DFT results

TaFeP (Pnma), (100) surface, ending in Ta over Ta and, on the other side, ending in Fe over P | DFT (r2SCAN) | surface energy γ̄ (mean of top and bottom surfaces): 3.00 J/m2 | average of the principal surface stresses (mean of both faces, tension positive): 2.8 N/m
Zr4Ir2N (Fd-3m), (111) surface, ending in Zr3N over Ir and, on the other side, ending in Ir over 3 Zr | DFT (r2SCAN) | surface energy γ̄ (mean of top and bottom surfaces): 2.06 J/m2 | average of the principal surface stresses (mean of both faces, tension positive): 2.2 N/m
In₄Au₂Ba₃ (001) (C2/m), In-terminated, with Ba beneath and, on the other side, Au-terminated, with In beneath | DFT (r2SCAN) | surface energy γ̄ (mean of top and bottom surfaces): 0.47 J/m2 | average of the principal surface stresses (mean of both faces, tension positive): -0.2 N/m
Cu2Al2Se3S (C2), (110) surface, ending in S over Al and, on the other side, ending in Cu over Se | DFT (r2SCAN) | surface energy γ̄ (mean of top and bottom surfaces): 0.51 J/m2 | average of the principal surface stresses (mean of both faces, tension positive): -0.1 N/m
Mn₃GeC (111) (Pm3̄m), C-terminated, with Mn₃Ge beneath and, on the other side, Mn₃Ge-terminated, with C beneath | DFT (r2SCAN) | surface energy γ̄ (mean of top and bottom surfaces): 1.67 J/m2 | average of the principal surface stresses (mean of both faces, tension positive): 1.8 N/m
W₇Ti (001) (P4/mmm), TiW-terminated, with 2 W beneath and, on the other side, terminated by 2 W, with 2 W and 2 W beneath | DFT (r2SCAN) | surface energy γ̄ (mean of top and bottom surfaces): 4.02 J/m2 | average of the principal surface stresses (mean of both faces, tension positive): 2.8 N/m
AlLu₃O₆ (112̄0) (R3̄), terminated by a half-occupied layer of O, with O and 2 Lu beneath and, on the other side, terminated by a half-occupied layer of O, with Lu beneath | DFT (r2SCAN) | surface energy γ̄ (mean of top and bottom surfaces): 1.63 J/m2 | height of occupied surface states above the valence-band maximum (VBM): 0.99 eV | energy of the lowest unoccupied surface state below the CBM: 2.08 eV | average of the principal surface stresses (mean of both faces, tension positive): 1.1 N/m
FeMnCaP₂ (001) (I4̄m2), Ca-terminated, with P beneath and, on the other side, P-terminated, with MnFe beneath | DFT (r2SCAN) | surface energy γ̄ (mean of top and bottom surfaces): 0.97 J/m2 | average of the principal surface stresses (mean of both faces, tension positive): 0.2 N/m
Heusler InPd₂Lu (100), terminated by 2 Pd, with LuIn beneath and, on the other side, LuIn-terminated, with 2 Pd beneath | DFT (r2SCAN) | surface energy γ̄ (mean of top and bottom surfaces): 1.53 J/m2 | average of the principal surface stresses (mean of both faces, tension positive): 1.6 N/m
Li2Sn5 (P4/mbm), (210) surface, ending in Li over LiSn and, on the other side, ending in 2 Sn over Sn | DFT (r2SCAN) | surface energy γ̄ (mean of top and bottom surfaces): 0.47 J/m2 | average of the principal surface stresses (mean of both faces, tension positive): 0.7 N/m
Ga₂ZnIr₄Mg (101) (P4/mmm), MgZn-terminated, with 2 Ir beneath and, on the other side, terminated by 2 Ir, with 2 Ga beneath | DFT (r2SCAN) | surface energy γ̄ (mean of top and bottom surfaces): 2.46 J/m2 | average of the principal surface stresses (mean of both faces, tension positive): 2.8 N/m
AlY₅ (101) (P4/mmm), Y-terminated, with Y and Y beneath and, on the other side, YAl-terminated, with Y beneath | DFT (r2SCAN) | surface energy γ̄ (mean of top and bottom surfaces): 1.10 J/m2 | average of the principal surface stresses (mean of both faces, tension positive): 0.9 N/m
UAgRbS₃ (001) (Cmcm), RbAgS-terminated, with S beneath and, on the other side, S-terminated, with U beneath | r²SCAN+rVV10 | surface energy γ̄ (mean of top and bottom surfaces): 0.65 J/m2 | average of the principal surface stresses (mean of both faces, tension positive): -0.1 N/m
MnCo3Ga4 (P4/mmm), (100) surface, ending in 4 Ga over MnCo3 and, on the other side, ending in MnCo3 over 4 Ga | DFT (r2SCAN) | surface energy γ̄ (mean of top and bottom surfaces): 2.00 J/m2 | average of the principal surface stresses (mean of both faces, tension positive): 1.7 N/m
TmFe2Si2 (I4/mmm), (101) surface, ending in Tm over Fe and, on the other side, ending in Fe over Si | DFT (r2SCAN) | surface energy γ̄ (mean of top and bottom surfaces): 2.04 J/m2 | average of the principal surface stresses (mean of both faces, tension positive): -0.2 N/m
MnZnBaF₆ (101̄0) (P312), terminated by 2 F, with Mn beneath and, on the other side, terminated by 2 F, with Zn beneath | r²SCAN+U | surface energy γ̄ (mean of top and bottom surfaces): 0.63 J/m2 | average of the principal surface stresses (mean of both faces, tension positive): 0.2 N/m
SnIrHf (0001) (P6̄2m), Hf₃Ir-terminated, with Ir₂Sn₃ beneath and, on the other side, Ir₂Sn₃-terminated, with Hf₃Ir beneath | DFT (r2SCAN) | surface energy γ̄ (mean of top and bottom surfaces): 1.83 J/m2 | average of the principal surface stresses (mean of both faces, tension positive): 0.5 N/m
CeMg2Ni9 (R-3m), (0001) surface, ending in Ni over Mg and, on the other side, ending in Mg over 3 Ni | DFT (r2SCAN) | surface energy γ̄ (mean of top and bottom surfaces): 1.92 J/m2 | average of the principal surface stresses (mean of both faces, tension positive): 1.2 N/m
In₄Ir₂Y₅ (110) (Pbam), In-terminated, with Y beneath and, on the other side, terminated by 2 In, with YIr beneath | DFT (r2SCAN) | surface energy γ̄ (mean of top and bottom surfaces): 1.23 J/m2 | average of the principal surface stresses (mean of both faces, tension positive): 0.6 N/m
Al₂HfGe (001) (I4/mmm), HfGe-terminated, with 2 Al beneath and, on the other side, terminated by 2 Al, with HfGe beneath | DFT (r2SCAN) | surface energy γ̄ (mean of top and bottom surfaces): 1.28 J/m2 | average of the principal surface stresses (mean of both faces, tension positive): 2.6 N/m
IrCoCa₃O₆ (011̄2) (R3̄c), O-terminated, with Ca beneath and, on the other side, O-terminated, with CaCo beneath | DFT (r2SCAN) | surface energy γ̄ (mean of top and bottom surfaces): 1.16 J/m2 | average of the principal surface stresses (mean of both faces, tension positive): 1.2 N/m
In₃CuAs₂Se₂ (101) (P4̄m2), As-terminated, with In and Se beneath and, on the other side, In-terminated, with As and Cu beneath | r²SCAN+rVV10 | surface energy γ̄ (mean of top and bottom surfaces): 0.74 J/m2 | average of the principal surface stresses (mean of both faces, tension positive): 0.4 N/m
Ca₅Si₂O₁₁C (100) (P2₁/c), terminated by 2 O, with Ca beneath and, on the other side, O-terminated, with C beneath | DFT (r2SCAN) | surface energy γ̄ (mean of top and bottom surfaces): 0.87 J/m2 | height of occupied surface states above the valence-band maximum (VBM): 0.75 eV | energy of the lowest unoccupied surface state below the CBM: 0.45 eV | average of the principal surface stresses (mean of both faces, tension positive): 0.6 N/m
CrScC₂ (0001) (P6₃/mmc), C-terminated, with Cr beneath and, on the other side, Sc-terminated, with C beneath | DFT (r2SCAN) | surface energy γ̄ (mean of top and bottom surfaces): 2.86 J/m2 | average of the principal surface stresses (mean of both faces, tension positive): 2.1 N/m